Computed values

| crystal | symmetry | case | method | result |
|---|---|---|---|---|
| UPbF6 | Cmme | - | HSE06 | calculated smallest direct gap 3.38 eV |
| BiRaFr | Pnma | - | r2SCAN+rVV10 | cell volume per atom 53 Å³ per atom |
| Zn2CdMg2S5 | I-4m2 | - | GW (G₀W₀@r2SCAN) | calculated smallest direct gap 3.90 eV; VBM quasiparticle weight Z 0.78; CBM quasiparticle weight Z 0.82; calculated band gap with SOC 3.88 eV; calculated minimum direct band gap with spin-orbit coupling 3.88 eV |
| VRhPt6 | P4/mmm | - | r²SCAN | V-site Vzz -0.81 ×10²¹ V/m²; asymmetry parameter η of the V EFG tensor 0.00; magnitude of the V quadrupole coupling constant 1.02 MHz; highest-frequency V NQR line 0.218 MHz; Rh-site Vzz -2.34 ×10²¹ V/m²; asymmetry parameter η of the Rh EFG tensor 0.00 |
| Ga3Pt4Sr2As | P-4m2 | - | r²SCAN | ⟨q_Bader⟩(Sr) 1.44 e; ⟨q_Bader⟩(Pt) -1.09 e; ⟨q_Bader⟩(Ga) 0.53 e; ⟨q_Bader⟩(As) -0.11 e |
| Zn5Rh8B4 | Cmmm | - | r²SCAN | elastic constant C11 345 GPa; elastic constant C12 162 GPa; elastic constant C13 142 GPa; elastic constant C22 308 GPa; elastic constant C23 146 GPa; elastic constant C33 413 GPa |
| SnAu2Mg7 | I4/mmm | 119Sn Mössbauer resonance | r²SCAN | Sn IS vs. CaSnO3 or SnO2 1.96 mm/s; Sn quadrupole splitting 0.19 mm/s; Sn-site Vzz -2.23 ×10²¹ V/m²; asymmetry parameter η of the Sn EFG tensor 0.00 |
| AgKTeF6 | P3 | - | r2SCAN shifted to the HSE06 gap | long-wavelength refractive index 1.62; high-frequency dielectric constant ε∞ 2.63; optical constant n at 589 nm 1.64; static electronic birefringence 0.076; birefringence at 589 nm 0.084; νd 43 |
| Ta5Mo4Pd | P4/mmm | - | r²SCAN | Ta–Mo nearest-neighbor distance 2.72 Å; Ta–Pd nearest-neighbor distance 2.82 Å |
| Ga3Na4Ge3O12Cl sodalite | - | - | HSE06 | calculated E_gap 5.5 eV |
| CeRh | Cmcm | - | r²SCAN | number of electrons in occupied 5d states per Ce atom 2.4; centroid of the occupied Ce 5d PDOS (EF = 0) -2.40 eV; number of electrons in occupied 4f states per Ce atom 1.0; centroid of the occupied Ce 4f PDOS (EF = 0) -1.11 eV; number of electrons in occupied 4d states per Rh atom 8.2; centroid of the occupied Rh 4d PDOS (EF = 0) -2.84 eV |
| RuYSi | Pnma | - | r²SCAN | average Bader volume of Y 14.7 Å³; average Bader volume of Ru 21.6 Å³; average Bader volume of Si 17.3 Å³ |
| Sc4BiN3 | P63/mmc | - | r²SCAN | unscreened free-carrier plasma energy ħω_p 4.41 eV; smallest principal value of unscreened ħω_p 2.45 eV; lowest volume plasmon energy Ep 13.71 eV; −Re(ε)/Im(ε) at a wavelength of 633 nm 0.78; αs (opaque sample) 44 %; fraction of daylight transmitted by a 10-nm-thick film 58 % |
| Mg8AgAl2 | Immm | - | r²SCAN | reflectivity at 450 nm 83 %; reflectivity at 550 nm 80 %; reflectivity at 633 nm 79 %; reflectivity at 650 nm 79 % |
| VPuKO5 | C2/c | - | r²SCAN | magnetic moment at the Pu site 3.44 Bohr magnetons; magnetic moment at the V site 0.03 Bohr magnetons |
| Rh6NiCr2 | C2/m | - | r²SCAN | Cr–Rh nearest-neighbor distance 2.58 Å; Ni–Rh nearest-neighbor distance 2.62 Å; shortest Rh–Rh distance 2.64 Å |